Computed values

## CaRh2B2C in I4/mmm
DFT-r2SCAN results
cell volume per atom: 12.4 Å³ per atom

## Ga9Ag2Sr3 in Immm, orthorhombic, (011) face
DFT-r2SCAN results
surface energy γ: 0.79 J m-2

## IrRuTi2 in Fm-3m, cubic
r²SCAN+rVV10 results
calculated density: 11.16 g/cm³
cohesive energy: 6.89 eV per atom
electronic density of states at the Fermi level N(E_F): 0.941 per eV per atom

## chalcopyrite ZnGeSb2 in I-42d
evGW0 from r²SCAN results
minimum direct band gap (evGW0): 0.76 eV

## LaTiN2 in P4/nmm
DFT-r2SCAN results
computed VBM–CBM gap: 0.00 eV

## BiTeI in P3m1
HSE06+D3 results
magnetic moment: 0.00 Bohr magnetons per atom

## IrNiO4 in Cmmm, orthorhombic, (010) face
RPBE results
RPBE-calculated hydrogen adsorption energy ΔE_H*: -1.43 eV

## NdMnSi in P4/nmm, (001) surface, slab: large
learned potential, on a structure that it relaxed and DFT didn't results
E_ads(N) from an ML potential on its own relaxed geometry without DFT relaxation: -0.99 eV
E_ads(O) from an ML potential on its own relaxed geometry without DFT relaxation: -1.47 eV
nitrogen adsorption energy minus oxygen adsorption energy from a machine-learning force field (MLFF), on an MLFF-optimised structure not optimised by DFT: 0.478 eV

## InLi in Fd-3m, cubic
DFT-PBEsol results
rigidity modulus: 12 GPa
Young's modulus of elasticity: 34 GPa

## RhHo3O6 in R-3, rhombohedral, (0001) face
DFT-r2SCAN results
surface energy γ: 1.52 J m-2

## scheelite-type CaMoO4 in I41/a
the study of doping limits (r²SCAN, against HSE06's band edges) results
n-type Fermi-level pinning position below the conduction band edge: -0.372 eV
p-type pinning energy relative to the VBM: 1.24 eV

## SnTa8 in I4/mmm, tetragonal, (001) face
DFT-r2SCAN results
H2O adsorption energy ΔE_ads in the molecular state from r2SCAN: -0.95 eV

## silver thioarsenate in Pmn21, orthorhombic, Cd(i)
r²SCAN, against HSE06's band edges results
donor energy level below the bottom of the conduction band: 0.77 eV
deepest defect energy level (above the VBM or below the CBM, whichever is closer): 0.77 eV

## GaAlSb2 in P-4m2, interstitial Be
r²SCAN+rVV10, against HSE06's band edges results
donor energy level below the bottom of the conduction band: 0.41 eV
deepest defect energy level (above the VBM or below the CBM, whichever is closer): 0.41 eV

## Tl8Ti8W7O40SF8 in C2, monoclinic
r²SCANh results
computed VBM–CBM gap: 3.82 eV

## barium zinc orthosilicate in P63, hexagonal
DFT-r2SCAN results
enthalpy of formation: -2.79 eV per atom

## Sn2Te3 in R-3m, rhombohedral
DFT-r2SCAN results
cell volume per atom: 32.8 Å³ per atom

## AgZnInSe3 in C2221, (021) surface
r²SCAN+rVV10 results
remark: perhaps lowered by a distortion
surface energy γ: 0.52 J m-2

## Ga2Ag2TeS3 in C2, monoclinic
DFT-r2SCAN results
magnetic moment: 0.00 Bohr magnetons per atom

## SnCdAg2Se3S in Cm, monoclinic, (001) face
r²SCAN+rVV10 results
surface energy γ: 0.34 J m-2

## In16Cd7HgBr32 in C2/m, monoclinic, (021) face
DFT-r2SCAN results
surface energy γ: 0.12 J m-2

## V9Sc7O24 in P1, triclinic
DFT-r2SCAN results
cell volume per atom: 11.0 Å³ per atom

## Cr3S4-type Ti2FeS4 in C2/m, monoclinic
DFT-r2SCAN results
cell volume per atom: 16.9 Å³ per atom

## Sc4AsS2 in Cmcm, orthorhombic
r²SCAN+rVV10 results
cell volume per atom: 19.0 Å³ per atom

## Pb4TeBr6 in Imm2, no spin
r²SCAN+rVV10 results
calculated density: 7.07 g/cm³
cohesive energy: 3.09 eV per atom

## ErOHSe in P21/m, monoclinic
DFT-HSE06 results
remark: 4f levels left out
computed VBM–CBM gap: 3.07 eV

## Be2Ta3 in P4/mbm, tetragonal
DFT-r2SCAN results
enthalpy of formation: -0.20 eV per atom

## Ir5Th2B4 in Fmmm, orthorhombic
DFT-r2SCAN results
magnetic moment: 0.00 Bohr magnetons per atom

## Cd4ThBa in P6/mmm, hexagonal
DFT-r2SCAN results
cell volume per atom: 30.1 Å³ per atom

## molybdenum in Im-3m, cubic, isolated Sb impurity
DFT-r2SCAN results
solution energy of Sb on the Mo site: 0.64 eV
enthalpy of solution of Sb substituting for Mo at the solubility limit: 0.64 eV
volume change per Sb atom substituting for Mo: 3.6 Å^3

## Ga3Ca3Si2 in Cmcm, orthorhombic
DFT-r2SCAN results
calculated density: 3.53 g/cm³
energy relative to the most stable decomposition products: 39 meV per atom
cohesive energy: 3.56 eV per atom
electronic density of states at the Fermi level N(E_F): 0.31 per eV per atom

## Mn3Ni5 in Cmmm, (001) surface
DFT-r2SCAN results
surface energy γ: 2.35 J m-2